DFT results

When YNi4Ga in Cmmm is calculated with r²SCAN, the Y 4d contribution to N(EF) in states per eV per Y atom is 0.33, the Ni 3d contribution to N(EF) in states per eV per Ni atom is 0.47, the Ga 4s contribution to N(EF) in states per eV per Ga atom is 0.041 and the Ga 4p contribution to N(EF) in states per eV per Ga atom is 0.24.
We ran r²SCAN on YSc5Mg6 in Immm and found that its Y 4d contribution to N(EF) in states per eV per Y atom is 1.67 and its Sc 3d contribution to N(EF) in states per eV per Sc atom is 1.89.
We ran r²SCAN on Ag4Au3In in Immm and found that its Ag 4d contribution to N(EF) in states per eV per Ag atom is 0.041, its Au 5d contribution to N(EF) in states per eV per Au atom is 0.063, its In 5s contribution to N(EF) in states per eV per In atom is 0.12 and its In 5p contribution to N(EF) in states per eV per In atom is 0.41.
When La4AgSnO in Cmcm is calculated with r²SCAN, the La 5d contribution to N(EF) in states per eV per La atom is 0.65, the La 4f contribution to N(EF) in states per eV per La atom is 0.065, the Ag 4d contribution to N(EF) in states per eV per Ag atom is 0.036, the Sn 5s contribution to N(EF) in states per eV per Sn atom is 0.006, the Sn 5p contribution to N(EF) in states per eV per Sn atom is 0.10 and the O 2p contribution to N(EF) in states per eV per O atom is 0.020.